otherwise H-covered diamond(111), reaction NH2* → NH* + H* (decomposition of an adsorbed fragment; the group's H moves to a surface C atom that is two bonds from its site) at two neighbouring top atoms (C-NH2 and bare C), 0.88 nm² cell
functional: r²SCAN+rVV10
remark: charges from the smooth valence density
Bader charge on the reacting C atom in the transition state: -0.12 e
Bader charge on the reacting N atom in the transition state: -0.96 e
Bader charge on the reacting H atom in the transition state: 0.20 e